Mo2WS3Se3, atomically thin sheet by GFN1-xTB (tight binding) (remark: doubtful: the cell and its end members may not have kept one structure) -> mixing energy relative to isostructural WSSe and MoSSe sheets -2.094 meV atom⁻¹
MoW3S4Se4, atomically thin sheet by revPBE (remark: doubtful: it includes the strain energy of another functional's geometry) -> mixing energy relative to isostructural WSSe and MoSSe sheets -1.566 meV atom⁻¹
Mo3WS4Se4, atomically thin sheet by PET-OMat-S+D3(BJ) (machine-learned potential) (remark: doubtful: the cell and its end members may not have kept one structure) -> mixing energy relative to isostructural WSSe and MoSSe sheets 0.060 meV atom⁻¹
MoWS2Se2, atomically thin sheet by PET-OMat-S+D3(BJ) (machine-learned potential) (remark: doubtful: the cell and its end members may not have kept one structure) -> mixing energy relative to isostructural WSSe and MoSSe sheets 0.140 meV atom⁻¹